compound & space group & system & theory & calculated band gap at the surface [eV] \\
\hline
Ca3TeO6 & P21/c & (010) surface, ending in O over O and CaO & r²SCAN & 3.05 \\
Y2Se3 & Fddd & (010) surface, ending in Y2Se3 over Y2Se3 & r²SCAN+rVV10 & 1.51 \\
lithium hexafluorotantalate & R$\bar{3}$, No. 148 & (11$\bar{2}$6) surface plane, a half-occupied layer of F termination above F, a half-occupied layer of F and LiTa & r²SCAN & 6.64 \\
Ba3GeO & I4/mcm & (001) surface, ending in half a plane of Ba2O over BaGe & r²SCAN+rVV10 & 0.00 \\